Computed values

At the r2SCAN meta-GGA level, Na$_{5}$YO$_{4}$ [Immm] shows a r2SCAN-BTE phonon thermal conductivity at room temperature, maximised over all directions of 6.99 W m-1 K-1.

According to optB86b-vdW, Ta3Te2 [I4/mmm] has a cell volume per atom of 22.3 Å^3/atom.

According to G0W0 with spin-orbit coupling, AlSe [P-6m2] has a calculated energy gap of 2.49 eV.

According to r2SCAN meta-GGA, Rh$_{4}$Cu [R-3m] has a median-to-maximum ratio of the plasma frequencies along the three principal axes of 1, a flat-surface solar absorptance of 18 %, a light transmittance τ$_{v}$ of a layer of thickness 10 nm under daylight illumination of 13 %, a plasmonic figure of merit −ε′/ε″ at 633 nm of 1.18, an optical reflectivity at a wavelength of 633 nm of 81 % and a difference in %R between polarizations (λ = 633 nm) of 1 points.

According to rev-vdW-DF2, half-Heusler ScAuSn has a formation energy of -0.79 eV atom⁻¹.

According to DFT (PBEsol), the V$_{8}$Sn (2-1-13) surface [R-3] has a surface energy per unit area of 2.40 J/m^2.

At the r2SCAN+U level, ZnNi$_{3}$B$_{4}$O$_{10}$ [P1] shows a mass per unit volume of 4.35 g cm⁻³ and a formation energy with respect to competing phases of 19 meV per atom.

According to HSE06 hybrid DFT, KCuSc2Se4 [Cmcm] has a calculated E$_{g}$ (direct) of 1.75 eV, a mass per unit volume of 4.56 g cm⁻³ and a formation energy with respect to competing phases of 28 meV per atom.

According to HSE06 hybrid DFT, ordered Mg$_{0.4}$Zn$_{0.6}$Se [C2] has a formation energy of -1.08 eV atom⁻¹.

According to evGW0, perovskite BaSnO$_{3}$ has a calculated energy gap of 3.52 eV. In experiments on BaSnO3 (Pm-3m), the band gap is 3.1 eV (perovskite).

According to AMSET without the carriers' screening of phonons (r2SCAN's bands fitted to HSE06's, with spin-orbit coupling), ordered AgIn$_{0.5}$Al$_{0.5}$Se$_{2}$ [I-4] (temperature: 600, bands: hse06, carriers: holes, doping: 19) has a hole mobility at 600 K (AMSET) of 8 cm²/(V s), a second-best-axis μ$_{p}$ at 600 K computed with AMSET of 7 cm²/(V s), a relative contribution of polar optical phonons to hole scattering in the pure crystal at 600 K of 88 %, a 1/τ$_{POP}$ (holes, pure crystal, 600 K) of 185.6 per ps, an AMSET-calculated mobility at 600 K for a hole concentration of 10¹⁹ cm⁻³ of 6 cm²/(V s) and an AMSET electrical conductivity at 600 K for a hole concentration of 10¹⁹ cm⁻³ of 10 S/cm.

According to r2SCAN meta-GGA, BaCu8P4 [I4/m] has a bulk modulus B of 102 GPa.